Calculations on Ag2In2GaSn3 [C222] with PET-OMat-S (machine-learned potential) (remark: doubtful: it relaxed to a cell whose proportions differ from the given one's by over 8%) yield a volume of 24 Å³ per atom.